At the DFT-PBEsol level, hexagonal WC shows a formation enthalpy of -0.24 eV atom⁻¹. Experimentally, it has a formation enthalpy of -41 kJ/mol (hexagonal).
According to DFT-HSE06, Eu3Ta2O8 (space group I41/a, no. 88) has a calculated minimum direct band gap of 1.76 eV.
According to DFT-PBEsol, a (0001)-oriented NiZnAl4 surface (space group R-3m, no. 166) (non-spin-polarized) has a work function of 4.16 eV.
According to DFT-HSE06, GaTiTaO6 (space group P42nm, no. 102) has a net spin moment of 0.00 μB per atom.
At the DFT-r2SCAN level, Ni3Be2Zn (space group P4/mmm, no. 123) shows a density of 7.45 g cm⁻³, a ΔE vs. competing phases of 3 meV atom⁻¹, a cohesion energy of 4.23 eV atom⁻¹ and a DOS at the Fermi level of 0.25 per eV per atom.
At the DFT-r2SCAN level, LiNbO3 (space group Pca21, no. 29) shows a shear elastic modulus of 65 GPa and an elastic modulus of 164 GPa. Measurements on LiNbO3 (R3c) find a shear modulus of 68 GPa and a Young's modulus of 170 GPa.
At the r2SCAN+rVV10 level, CuAgAsP3 (space group P21/c, no. 14) shows a ΔE vs. competing phases of 28 meV atom⁻¹.
According to DFT-r2SCAN, SrCuBS4 (space group I-4) has a density of 3.45 g cm⁻³, a ΔE vs. competing phases of 114 meV atom⁻¹ and a cohesion energy of 4.27 eV atom⁻¹.